{"compound": "(100)-oriented Si slab with a 2×1 reconstruction and every dimer atom singly terminated by H", "system": "recoil ejection of SiH from the surface, kick 25° from the outward normal at a random open azimuth to the group SiH as a whole, which has 3 Si-Si bonds to the surface and whose Si lies 1.39 Å below the highest atom, 1.18 nm² cell at 0 K, one trajectory after a recoil of 9.44 eV", "method": "r2SCAN molecular dynamics", "surface-normal KE of SiH at 8.13 fs [eV]": 6.62, "surface-normal KE of SiH at 15.65 fs [eV]": 4.70, "surface-normal KE of SiH at 26.82 fs [eV]": 2.49, "surface-normal KE of SiH at 39.85 fs [eV]": 1.37, "surface-normal KE of SiH at 60.15 fs [eV]": 0.59, "surface-normal KE of SiH at 88.4 fs [eV]": 0.38}